EuGe$_2$(11-20) surface [P6/mmm, hexagonal], 4.4 Å thin film
functional: MACE-MPA-0 (machine-learned potential)
surface energy: 0.7 J/m2

SnSi$_3$GeC$_5$ [C222$_1$, orthorhombic]
functional: r²SCAN
formation energy: 0.1 eV/atom

AgCrTe$_2$ [P-3m1, trigonal]
functional: PET-OMat-S (machine-learned potential)
volume: 24 Å³/atom

MnCr$_2$S$_4$ [Fd-3m, cubic], neutral V$_\text{Cr}$, 28 atoms/cell
functional: GGA-PBE
remark: doubtful: the moment doesn't fit the electron count, so bands are partly filled on this k-mesh
net spin moment of the cell: 2.405 μB
largest spin moment on one atom: 3.995 μB

InGaTe2 [R-3m], neutral In vacancy, 28-atom cell, from the pure elements
functional: PBE+D3(BJ)
remark: doubtful: it includes the strain energy of another functional's geometry
formation energy: 0.2 eV

BaCaNb$_2$O$_6$ [P4mm, tetragonal], Na$_\text{Ca}$, sublattice concentration 1/4
functional: GGA-PBEsol
density of states within about 0.4 eV of the Fermi level: 0.249 states/eV per atom

ordered Hf$_{0.25}$Zr$_{0.75}$Se$_2$ [P-3m1, trigonal], atomically thin sheet, 1-layer
functional: PBE+D3(BJ)
mean distance to the nearest neighbour: 2.681 Å
height between the outermost atoms: 3.187 Å
lattice constant a: 7.503 Å

rock salt ZrN [Fm-3m, cubic], neutral V$_\text{Zr}$, N-rich case, periodic cell with 32 atoms
functional: GGA-PBEsol
remark: doubtful
formation energy: -0.3 eV